Task: estimate the r2SCAN+rVV10 result for InZn2SbN4 [I-4, tetragonal].
Answer: density 6.57 g/cm³, energy above competing phases 27 meV/atom and cohesive energy 3.57 eV/atom

Q: What does r2SCAN give for Ti12O23(O2) [Cm]?
A: The density is 3.76 g/cm³, the energy above competing phases is 38 meV/atom and the cohesive energy is 6.64 eV/atom.

Task: estimate the r2SCANh result for Zn12Mg5SrN12 [P-31m, trigonal].
Answer: density 5.69 g/cm³ and energy above competing phases 65 meV/atom

Q: What does r2SCAN+rVV10 give for SnMgRb2Se4 [I-42m, tetragonal]?
A: The density is 4.44 g/cm³, the energy above competing phases is -17 meV/atom and the cohesive energy is 3.40 eV/atom.

Task: estimate the r2SCAN+rVV10 result for SrBa3Te2Se2 [R-3m, rhombohedral].
Answer: density 5.00 g/cm³, energy above competing phases 32 meV/atom and cohesive energy 4.60 eV/atom

Q: What does PBEsol give for SnHgCu2Te4 [Pnma, orthorhombic]?
A: The density is 6.81 g/cm³, the energy above competing phases is 62 meV/atom and the states at Fermi level is 0.07 per eV per atom.
Experiment gives SnHgCu2Te4 (tetragonal, I-42m) a density of 6.81 g/cm³ (calculated from X-ray cell).

Task: estimate the r2SCAN result for Fe4Ni5Pt3 [Cmm2].
Answer: density 12.32 g/cm³, energy above competing phases 56 meV/atom, cohesive energy 5.10 eV/atom and states at Fermi level 0.59 per eV per atom

Q: What does r2SCAN give for HgHf3B5H [P-3m1, trigonal]?
A: The density is 11.72 g/cm³, the energy above competing phases is 48 meV/atom, the cohesive energy is 6.12 eV/atom and the states at Fermi level is 0.11 per eV per atom.

Q: What does r2SCAN+rVV10 give for Sb4Te [P3m1, trigonal]?
A: The density is 6.57 g/cm³, the energy above competing phases is 30 meV/atom, the cohesive energy is 2.75 eV/atom and the states at Fermi level is 0.35 per eV per atom.

Task: estimate the PBEsol result for Sr3NaO3F [I-43m, cubic].
Answer: density 4.51 g/cm³

Task: estimate the r2SCAN result for Hf8SrC2N8 [P21/m, monoclinic].
Answer: density 10.72 g/cm³, energy above competing phases 3 meV/atom, cohesive energy 7.35 eV/atom and states at Fermi level 0.09 per eV per atom

Task: estimate the r2SCAN result for Ni4Si [I4/m].
Answer: density 8.37 g/cm³, energy above competing phases 57 meV/atom, cohesive energy 4.95 eV/atom and states at Fermi level 0.88 per eV per atom

Q: What does r2SCAN give for Zr5Y2O13 [P1, triclinic]?
A: The density is 5.81 g/cm³, the energy above competing phases is 7 meV/atom and the cohesive energy is 7.46 eV/atom.

Q: What does r2SCAN give for YbMgHf2S6 [C2/m]?
A: The density is 5.46 g/cm³, the energy above competing phases is -4 meV/atom and the cohesive energy is 5.33 eV/atom.

Task: estimate the r2SCAN result for CaSr8BaSi4Se8 [Pmn21, orthorhombic].
Answer: density 4.07 g/cm³, energy above competing phases 37 meV/atom and cohesive energy 4.42 eV/atom

Task: estimate the r2SCAN result for Fe3Mn2Mg5H20 [R3, rhombohedral].
Answer: density 3.13 g/cm³, energy above competing phases 48 meV/atom and cohesive energy 2.74 eV/atom

Q: What does r2SCAN+rVV10 give for SnK3Po3 [P21/c, monoclinic]?
A: The density is 4.89 g/cm³, the energy above competing phases is -39 meV/atom and the cohesive energy is 2.76 eV/atom.

Task: estimate the r2SCAN result for Th2Ir2Pt4Ga [C2].
Answer: density 16.79 g/cm³, energy above competing phases 51 meV/atom, cohesive energy 6.69 eV/atom and states at Fermi level 0.43 per eV per atom

Task: estimate the r2SCAN result for orthorhombic Co2P.
Answer: density 7.75 g/cm³, energy above competing phases 50 meV/atom, cohesive energy 4.69 eV/atom and states at Fermi level 0.26 per eV per atom
When Co2P (Pnma) is measured, the density is 7.5 g/cm³ (C23).

Q: What does r2SCAN+rVV10 give for Rh2BaSb2 [I4/mmm, tetragonal]?
A: The density is 7.95 g/cm³, the energy above competing phases is 45 meV/atom, the cohesive energy is 4.66 eV/atom and the states at Fermi level is 0.68 per eV per atom.

Task: estimate the r2SCAN result for Ga2S3 [Iba2, orthorhombic].
Answer: density 3.45 g/cm³, energy above competing phases 49 meV/atom and cohesive energy 3.67 eV/atom
When Ga2S3 (Cc) is measured, the cohesive energy is 3.92 eV per atom (heats of formation). When Ga2S3 (β) is measured, the density is 3.63 g/cm³ (300 K).

Task: estimate the r2SCAN result for AlCuTh [P63/mmc, hexagonal].
Answer: density 8.24 g/cm³, energy above competing phases 79 meV/atom, cohesive energy 4.77 eV/atom and states at Fermi level 0.96 per eV per atom

Task: estimate the r2SCAN+U+rVV10 result for NiReAsO7 [P-3].
Answer: density 6.01 g/cm³ and energy above competing phases 21 meV/atom

Q: What does r2SCAN+rVV10 give for AgCrP2S6 [P2/c]?
A: The density is 3.39 g/cm³, the energy above competing phases is -29 meV/atom and the cohesive energy is 3.75 eV/atom.

Task: estimate the r2SCAN+rVV10 result for LiMg3IrPtGa2 [P3m1].
Answer: density 7.47 g/cm³, energy above competing phases 28 meV/atom, cohesive energy 3.92 eV/atom and states at Fermi level 0.47 per eV per atom

Q: What does r2SCAN give for InPt2Th2 [P4/mbm, tetragonal]?
A: The density is 13.34 g/cm³, the energy above competing phases is -29 meV/atom, the cohesive energy is 6.33 eV/atom and the states at Fermi level is 0.63 per eV per atom.

Q: What does r2SCAN+rVV10 give for Ti2KOTe2 [P4/mmm, tetragonal]?
A: The density is 4.84 g/cm³, the energy above competing phases is -36 meV/atom, the cohesive energy is 4.79 eV/atom and the states at Fermi level is 0.25 per eV per atom.

Task: estimate the r2SCAN+rVV10 result for Al2SnTe4 [I422].
Answer: density 5.19 g/cm³, energy above competing phases 61 meV/atom and cohesive energy 3.40 eV/atom

Task: estimate the r2SCAN result for TiTa5Re10N24 [C2].
Answer: density 11.88 g/cm³, cohesive energy 6.41 eV/atom and states at Fermi level 0.214 per eV per atom

Task: estimate the r2SCAN result for Pd12ZnSb3 [P4/mmm].
Answer: density 11.20 g/cm³, energy above competing phases 32 meV/atom, cohesive energy 4.03 eV/atom and states at Fermi level 0.28 per eV per atom

Q: What does r2SCAN give for Ta2NaKO6 [Fm-3m, cubic]?
A: The density is 6.91 g/cm³, the energy above competing phases is 14 meV/atom and the cohesive energy is 6.39 eV/atom.

Task: estimate the r2SCAN+rVV10 result for ordered AlAs0.5P0.5 [Pna21, orthorhombic].
Answer: density 3.08 g/cm³, energy above competing phases 8 meV/atom and cohesive energy 4.18 eV/atom